Formula  System  Theory  Remark  Result
sulfur-doped SnO2 (P42/mnm) with [S_O] = 5.7×10²⁰ cm⁻³ (1.04% of that sublattice)  periodic array of neutral dopants, at the undoped r2SCAN lattice, a competing form, site symmetry mm2  r2SCAN  not checked against measurements  energy relative to the preferred form with site symmetry m 0.05 eV; average first-shell distance around sulfur 2.309 angstrom; d_min(S–NN) 2.288 angstrom; longest S nearest-neighbor bond length 2.320 angstrom; distance of S from the ideal lattice position 0.08 angstrom
4H-SiC (P63mc) with Te on 1.56% of the C sites (7.6×10²⁰ cm⁻³)  periodic array of neutral dopants, site beside 4 Si (hexagonal), at the undoped r2SCAN lattice, lowest competing form, site symmetry 3m  r2SCAN  not checked against measurements  energy relative to the preferred form with site symmetry m 0.22 eV; average first-shell distance around tellurium 2.373 angstrom; d_min(Te–NN) 2.358 angstrom; longest Te nearest-neighbor bond length 2.378 angstrom; distance of Te from the ideal lattice position 0.05 angstrom